Simulation summary

Calculations on TaSn in P6₃/mmc, no. 194 with DFT (LDA) yield a density of states within about 0.2 eV of the Fermi level of 1.151 states/eV per atom. With DFT (r2SCAN), we obtain for Sr2CuPd3P4 in P-4m2 (-3% biaxial strain in the (001) plane) (remark: doubtful) a density of states within about 0.2 eV of the Fermi level of 0.304 states/eV per atom and an energy relative to the unstrained cell of 15.30 meV/atom. Calculations on V₅Te₄ in I4/m, no. 87 (+2.25% [001]/[110] shear strain) with DFT (r2SCAN) (remark: doubtful: the cells may be in different spin or electronic states, so their differences needn't come from the stated change) yield a density of states within about 0.2 eV of the Fermi level of 0.411 states/eV per atom, a spin polarisation near the Fermi level of -17.68 % and a largest spin moment on one atom of 1.671 μB. With DFT-PBEsol, we obtain for Y2CoWO6 in R-3 (no spin) a density of states within about 0.2 eV of the Fermi level of 0.777 states/eV per atom and an energy relative to the ferromagnetic start of 578.7 meV per Co atom. Calculations on Zr2Si in P4/nmm with DFT-PBEsol yield a density of states within about 0.2 eV of the Fermi level of 0.594 states/eV per atom, a shear modulus (Hill average) of 67.41 GPa, a Young's modulus (Hill average) of 172.3 GPa, an elastic constant C11 of 175.7 GPa, an elastic constant C12 of 120.6 GPa and an elastic constant C13 of 70.82 GPa. Calculations on Ta₄C₅ in I4/m, no. 87 (same cell size and shape as Ta₄N₅) with SOGGA yield a density of states within about 0.2 eV of the Fermi level of 0.369 states/eV per atom. With mTASK, we obtain for Ta₂V₃N₅ in P6̄m2, no. 187 a density of states within about 0.2 eV of the Fermi level of 0.061 states/eV per atom. With r²SCAN+rVV10, we obtain for rutile iridium oxide (+4.5% [110]/[001] shear strain) a density of states within about 0.2 eV of the Fermi level of 0.468 states/eV per atom, an energy relative to the unstrained cell of 7.700 meV/atom and a shear stress of 5.197 GPa.